Simulation summary

compound  symmetry  theory  computed Eg (with SOC) [eV]  density [g/cm³]  energy relative to competing phases [meV atom⁻¹]
Al₃₁Ge₁₆SbS₁₆  P2  r2SCANh  1.36  3.11  75
Zn₁₅Be₁₆SnSe₃₂  I4̄  B3LYP  2.27  4.66  44